First-principles data

## CLu4S2 in No. 65
HSE06 results
average volume per atom: 20.8 A^3/atom

## ScCo2BSi in Fmm2
HISS results
computed band gap E_g: 0.00 eV

## InNaS2 in No. 156
PBEsol results
ρ_calc: 3.652 g/cm^3
mean nearest-neighbour distance: 2.640 angstrom
cell parameter a: 3.839 angstrom
c lattice constant: 7.193 angstrom
average Na-site bond length (4 nearest neighbors): 2.738 angstrom

## ordered Ta0.5Nb0.5Mo4 in No. 65
HSE06 results
formation energy: -0.10 eV atom⁻¹

## Br2ISc in No. 12, 2 GPa
PET-OMat-S+D3(BJ) (machine-learned potential) results
average volume per atom: 29.4 A^3/atom

## ordered Si0.5Sn0.5 in No. 160
HISS results
computed band gap E_g: 1.22 eV

## BGa3P3Sb in No. 38
HSE06 results
remark: without LO-TO splitting
highest Γ-point phonon frequency: 626 cm⁻¹

## ordered In0.8Al0.2P0.2As0.8 in No. 44, +3% uniaxial deformation along [100]
r2SCAN results
remark: without LO-TO splitting
highest Γ-point phonon frequency: 343 cm⁻¹